Calculated properties

[TASK] O vacancy near the interface of HfO2/SiO2 on Si(001) (model 2), d = 2.8 Å into a-SiO₂ from the second SiO₂–HfO₂ interface (#3), 2 Si nearest neighbours (remark: one site in one model; shallow levels aren't counted): stable charge across the gap of Si = 0.00 e
[DD-RSH-CAM] HfSiO4 in I41/amd, Be on Hf's site (remark: a charge may not be stable): emission width at 300 K (electron capture at charge -1) = 0.91 eV